DFT results

crystal & space group & theory & result \\
\hline
Sc6Hf2Zr & Amm2 & GGA-PBEsol & crystallographic density D$_{x}$ 5.80 g cm⁻³; E$_{compound}$ − E$_{competing}$ phases 15 meV per atom; total density of states (TDOS) at E$_{F}$ 1.53 per eV per atom \\
YRhMoO$_{6}$(10$\bar{1}$2) & P$\bar{3}$1c & r²SCAN & cation-site H$_{2}$O adsorption energy -1.58 eV; cation-site NH$_{3}$ adsorption energy -1.71 eV; ΔΔE_ads(H$_{2}$O − NH$_{3}$) at a metal/metalloid ion site 0.13 eV \\
W$_{9}$Se$_{6}$S$_{11}$ & C2/m & r2SCAN+rVV10 & G-modulus 37 GPa; modulus of elasticity in tension 91 GPa \\
Ti$_{2}$Ir$_{2}$Au$_{2}$Al & Amm2 & r²SCAN & enthalpy of formation -0.76 eV per atom \\